At the r²SCAN level, Na3BrI2 (Immm) shows an a of 4.444 Å, a b lattice parameter of 6.318 Å and a c of 13.37 Å.